First-principles data

Calculations on Pd₄SiGe₃ (space group I4mm, #107) (uniaxial ε_[100] = -2.4%, ε_⊥ = 0) with MACE-MPA-0 (machine-learned potential) yield a total energy per atom referenced to zero strain of 5.141 meV atom⁻¹ and a uniaxial stress (tension positive) of -4.615 GPa.

With GFN1-xTB (tight binding), we obtain for rutile TiO2 (space group P42/mnm) (-1% uniaxial strain along [001]) a total energy per atom referenced to zero strain of 0.755 meV atom⁻¹ and a uniaxial stress (tension positive) of -2.636 GPa.

With MEAM (force field), we obtain for the Mn-Ni compound MnNi₃ (space group P4/mmm, #123) (+0.8% [001] uniaxial strain) a total energy per atom referenced to zero strain of 0.288 meV atom⁻¹ and a uniaxial stress (tension positive) of 1.029 GPa.

Calculations on the Co-Ni-Al compound Co₃NiAl₄ (space group R3, #146) (-1% [11-20] uniaxial strain) with MEAM (force field) yield a total energy per atom referenced to zero strain of -5.774 meV atom⁻¹ and a uniaxial stress (tension positive) of 0.570 GPa.

With PBE, we obtain for potassium tantalum niobium oxide (K₂TaNbO₆) (space group P4/mmm, #123) (+2.4% [001] uniaxial strain) a total energy per atom referenced to zero strain of 8.024 meV atom⁻¹ and a uniaxial stress (tension positive) of 7.918 GPa.

Calculations on Al₂PAs (space group R3m, #160) (+2.25% biaxial strain in (11-20), no Poisson relaxation) with PBE yield a total energy per atom referenced to zero strain of 12.12 meV atom⁻¹ and an average in-plane stress (tensile positive) of 3.713 GPa.

With PET-OMat-S (machine-learned potential), we obtain for cubic antiperovskite Ca₃SbN (uniaxial ε_[110] = +2%, ε_⊥ = 0) a total energy per atom referenced to zero strain of 3.333 meV atom⁻¹ and a uniaxial stress (tension positive) of 2.280 GPa.

Calculations on hafnium platinum silicide (HfPtSi) (space group Pnma, #62) (+1.5% [001] uniaxial strain) with PBEsol yield a total energy per atom referenced to zero strain of 3.016 meV atom⁻¹ and a uniaxial stress (tension positive) of 4.101 GPa.

Calculations on wurtzite aluminum antimonide (+1% equibiaxial strain in (11-20)) with PET-OMat-S (machine-learned potential) yield a total energy per atom referenced to zero strain of 1.793 meV atom⁻¹ and an average in-plane stress (tensile positive) of 0.941 GPa.

With SevenNet-l3i5 (machine-learned potential), we obtain for W (space group Im-3m) (-1.5% biaxial strain in the (110) plane, other dimensions held) a total energy per atom referenced to zero strain of 16.68 meV atom⁻¹ and an average in-plane stress (tensile positive) of -11.35 GPa.

Calculations on yttrium scandium nitride (YSc₄N₅) (space group R-3m, #166) (+0.5% [0001] uniaxial strain) with MACE-MPA-0+D3(BJ) (machine-learned potential) yield a total energy per atom referenced to zero strain of 0.366 meV atom⁻¹ and a uniaxial stress (tension positive) of 1.977 GPa.

With LDA, we obtain for Se₅S (space group P1, #1) (+2% [001] uniaxial strain) a total energy per atom referenced to zero strain of 1.806 meV atom⁻¹ and a uniaxial stress (tension positive) of 1.335 GPa.

With MACE-MPA-0 (machine-learned potential), we obtain for MoZrCN (space group P3m1, #156) (sheared by +3% between the [0001] and [11-20] axes) a total energy per atom referenced to zero strain of 2.618 meV atom⁻¹ and a shearing stress (τ) of 2.361 GPa.

Calculations on In₂PAs (space group P3m1, #156) (+3% equibiaxial strain in (0001)) with r²SCAN yield a total energy per atom referenced to zero strain of 19.00 meV atom⁻¹ and an average in-plane stress (tensile positive) of 3.550 GPa.

With CHGNet 0.3.0 (machine-learned potential), we obtain for strontium cobalt oxide (SrCo₂O₃) (space group Cmmm, #65) (-1.6% equibiaxial strain in (010)) (remark: doubtful: it relaxed to a cell whose proportions differ from the given one's by over 8%) a total energy per atom referenced to zero strain of 1.256 meV atom⁻¹ and an average in-plane stress (tensile positive) of -0.885 GPa.

Calculations on Al₄Ga₄N₇P (space group Cm, #8) (-1.2% equibiaxial strain in (010)) with PBEsol yield a total energy per atom referenced to zero strain of 3.701 meV atom⁻¹ and an average in-plane stress (tensile positive) of -4.091 GPa.

Calculations on Sn₂GeSeTe₂ (space group P-3m1, #164) (-1.5% biaxial strain in (10-10), no Poisson relaxation) with LDA yield a total energy per atom referenced to zero strain of 5.552 meV atom⁻¹ and an average in-plane stress (tensile positive) of -2.234 GPa.

With MACE-MPA-0+D3(BJ) (machine-learned potential), we obtain for wurtzite gallium antimonide (-1.5% [0001] uniaxial strain) a total energy per atom referenced to zero strain of 2.148 meV atom⁻¹ and a uniaxial stress (tension positive) of -1.622 GPa.

Calculations on tantalum niobium oxide (TaNbO₅) (space group Pmn2₁, #31) (+1.5% equibiaxial strain in (010)) with PET-MAD-S 1.6+D3(BJ) (machine-learned potential) yield a total energy per atom referenced to zero strain of 8.158 meV atom⁻¹ and an average in-plane stress (tensile positive) of 6.144 GPa.

Calculations on IrSi (iridium monosilicide) (space group P2₁3, #198) (+1% [001] uniaxial strain) with r²SCAN yield a total energy per atom referenced to zero strain of 0.980 meV atom⁻¹ and a uniaxial stress (tension positive) of 2.372 GPa.

Calculations on SnSi₃O₈ (space group Cmmm, #65) (-0.8% [001] uniaxial strain) with LDA yield a total energy per atom referenced to zero strain of 0.951 meV atom⁻¹ and a uniaxial stress (tension positive) of -4.237 GPa.

With PET-OMat-S (machine-learned potential), we obtain for Nb₂CN (space group P-3m1, #164) (+1% equibiaxial strain in (0001)) a total energy per atom referenced to zero strain of 3.925 meV atom⁻¹ and an average in-plane stress (tensile positive) of 5.548 GPa.

Calculations on Cu2SnS3 (space group Cc) (-1.6% biaxial strain in the (100) plane) with PBEsol yield a total energy per atom referenced to zero strain of 4.757 meV atom⁻¹ and an average in-plane stress (tensile positive) of -2.335 GPa.

With PET-OMat-S (machine-learned potential), we obtain for nickel telluride (Ni₅Te₈) (space group P-3m1, #164) (-0.8% equibiaxial strain in (11-20)) a total energy per atom referenced to zero strain of 0.876 meV atom⁻¹ and an average in-plane stress (tensile positive) of -0.832 GPa.